BiCrNbO₆ (space group Cmm2, no. 35) by r2SCAN+U -> C11 401 GPa, C12 14.6 GPa, C13 143 GPa, C22 372 GPa, C23 112 GPa, C33 383 GPa
C₁₄H₂₁NO (space group P2₁, no. 4) by r2SCAN+rVV10 -> C44 9.3 GPa, C55 3.7 GPa, C66 9.6 GPa, C15 1.0 GPa, C25 -2.1 GPa, C35 -0.4 GPa
CaInAl (space group Pnma, no. 62) by DFT (r2SCAN) -> C44 36.1 GPa, C55 31.0 GPa, C66 31.4 GPa
VWB3 (space group Cmcm) by DFT (r2SCAN) -> C11 537 GPa, C12 210 GPa, C13 155 GPa, C22 612 GPa, C23 191 GPa, C33 659 GPa
TiTa₂Fe₈Al (space group P3m1, no. 156) by DFT (r2SCAN) -> C11 309 GPa, C12 99.4 GPa, C13 84.9 GPa, C33 313 GPa, C44 75.8 GPa, C14 -0.1 GPa
K₂Ag₄S₃ (space group C2/m, no. 12) by DFT (r2SCAN) -> C46 -1.0 GPa
V2SeS3 (space group C2/m) by r2SCAN+rVV10 -> C44 34.8 GPa, C55 26.9 GPa, C66 24.9 GPa, C15 -9.5 GPa, C25 -12.5 GPa, C35 -20.9 GPa
Nb₅RuIr₄ (space group P4/mmm, no. 123) by DFT (r2SCAN) -> C11 391 GPa, C12 163 GPa, C13 226 GPa, C33 408 GPa, C44 112 GPa, C66 46.4 GPa